## orthorhombic C$_{2}$LaPt in Amm2, No. 38
r²SCAN results
density ρ: 9.51 g/cc
decomposition energy (negative if stable): 278 meV atom⁻¹
crystal binding energy relative to isolated atoms: 6.57 eV atom⁻¹
D(E$_{F}$): 0.37 per eV per atom

## monoclinic Mo$_{4}$N$_{3}$Nb in C2/m, No. 12
r²SCAN results
density ρ: 9.15 g/cc
decomposition energy (negative if stable): 98 meV atom⁻¹
crystal binding energy relative to isolated atoms: 5.93 eV atom⁻¹
D(E$_{F}$): 0.52 per eV per atom

## orthorhombic CCo$_{2}$ in Pnnm, No. 58
r²SCAN results
density ρ: 7.98 g/cc
decomposition energy (negative if stable): 251 meV atom⁻¹
crystal binding energy relative to isolated atoms: 5.44 eV atom⁻¹
D(E$_{F}$): 0.46 per eV per atom
experiment: density = 7.76 g/cm³

## K3Ni3Ta3SiO17 in P3m1
r²SCAN results
density ρ: 6.53 g/cc
crystal binding energy relative to isolated atoms: 5.64 eV atom⁻¹

## triclinic C$_{2}$La$_{2}$LiO$_{12}$V$_{3}$ in P$\bar{1}$, No. 2
r²SCAN results
density ρ: 4.80 g/cc
decomposition energy (negative if stable): 96 meV atom⁻¹
crystal binding energy relative to isolated atoms: 6.27 eV atom⁻¹

## hexagonal As$_{3}$Co$_{2}$Ta in P$\bar{6}$m2, No. 187, non-spin-polarized
r²SCAN+rVV10 results
density ρ: 9.89 g/cc
crystal binding energy relative to isolated atoms: 4.92 eV atom⁻¹
D(E$_{F}$): 0.638 per eV per atom

## rhombohedral AlInO$_{3}$ in R3c, No. 161, non-spin-polarized
r²SCAN+U results
density ρ: 6.20 g/cc

## monoclinic Fe$_{3}$O$_{5}$ in P2$_{1}$/c, No. 14
r²SCAN+U results
density ρ: 4.11 g/cc
decomposition energy (negative if stable): 133 meV atom⁻¹

## triclinic Cu$_{5}$O$_{4}$Ru in P$\bar{1}$, No. 2
r²SCAN results
density ρ: 7.08 g/cc
decomposition energy (negative if stable): 52 meV atom⁻¹
crystal binding energy relative to isolated atoms: 4.33 eV atom⁻¹
D(E$_{F}$): 0.25 per eV per atom

## monoclinic Cu$_{2}$HgRuSe$_{4}$ in P2$_{1}$, No. 4
r²SCAN+rVV10 results
density ρ: 7.93 g/cc
decomposition energy (negative if stable): 58 meV atom⁻¹
crystal binding energy relative to isolated atoms: 3.58 eV atom⁻¹
D(E$_{F}$): 0.04 per eV per atom

## monoclinic SiTe$_{3}$ in P2$_{1}$/c, No. 14
r²SCAN+rVV10 results
density ρ: 4.91 g/cc
decomposition energy (negative if stable): 18 meV atom⁻¹
crystal binding energy relative to isolated atoms: 3.13 eV atom⁻¹

## tetragonal Bi$_{2}$GeMg in P$\bar{4}$m2, No. 115
r²SCAN+rVV10 results
density ρ: 7.57 g/cc
decomposition energy (negative if stable): 224 meV atom⁻¹
crystal binding energy relative to isolated atoms: 2.65 eV atom⁻¹
D(E$_{F}$): 0.41 per eV per atom

## Ga(CO3)F in P21/m
r²SCAN+rVV10 results
density ρ: 3.94 g/cc
decomposition energy (negative if stable): 30 meV atom⁻¹
crystal binding energy relative to isolated atoms: 5.28 eV atom⁻¹

## Co3Au in Pbcm
r²SCAN results
density ρ: 12.50 g/cc
decomposition energy (negative if stable): 33 meV atom⁻¹
crystal binding energy relative to isolated atoms: 4.37 eV atom⁻¹
D(E$_{F}$): 0.63 per eV per atom

## triclinic Cu$_{3}$H$_{2}$Si$_{4}$CO$_{14}$ in P$\bar{1}$, No. 2
r²SCAN+U+rVV10 results
density ρ: 3.38 g/cc
decomposition energy (negative if stable): 38 meV atom⁻¹

## triclinic InN$_{5}$Zr$_{3}$ in P$\bar{1}$, No. 2
r²SCAN results
density ρ: 6.23 g/cc
decomposition energy (negative if stable): 59 meV atom⁻¹
crystal binding energy relative to isolated atoms: 6.19 eV atom⁻¹

## monoclinic N$_{2}$O$_{5}$Zr in C2/m, No. 12
r²SCAN+rVV10 results
density ρ: 2.90 g/cc
decomposition energy (negative if stable): 116 meV atom⁻¹
crystal binding energy relative to isolated atoms: 5.18 eV atom⁻¹

## tetragonal La$_{2}$Ni$_{5}$Sc$_{3}$ in P4/nmm, No. 129
r²SCAN results
density ρ: 6.25 g/cc
decomposition energy (negative if stable): 69 meV atom⁻¹
crystal binding energy relative to isolated atoms: 4.65 eV atom⁻¹
D(E$_{F}$): 0.87 per eV per atom

## MoCoPd3P5 in P21
r²SCAN+rVV10 results
density ρ: 7.05 g/cc
decomposition energy (negative if stable): 86 meV atom⁻¹
crystal binding energy relative to isolated atoms: 4.68 eV atom⁻¹
D(E$_{F}$): 0.31 per eV per atom

## monoclinic Ga$_{2}$InLaO$_{6}$ in C2/c, No. 15
r²SCAN+rVV10 results
density ρ: 6.17 g/cc
decomposition energy (negative if stable): 9 meV atom⁻¹
crystal binding energy relative to isolated atoms: 5.53 eV atom⁻¹

## tetragonal GeHf$_{4}$O$_{16}$Zr$_{3}$ in P$\bar{4}$2m, No. 111
HSE results
density ρ: 8.35 g/cc

## monoclinic F$_{12}$N$_{2}$S$_{3}$Sb$_{2}$ in C2, No. 5
r²SCAN+rVV10 results
density ρ: 3.49 g/cc
decomposition energy (negative if stable): 88 meV atom⁻¹
crystal binding energy relative to isolated atoms: 3.54 eV atom⁻¹

## MoSeF9 in P63
r²SCAN+U+rVV10 results
density ρ: 3.63 g/cc

## rhombohedral Al$_{12}$O$_{33}$W$_{5}$ in R$\bar{3}$c, No. 167
r²SCAN results
density ρ: 6.38 g/cc
decomposition energy (negative if stable): 35 meV atom⁻¹
crystal binding energy relative to isolated atoms: 6.40 eV atom⁻¹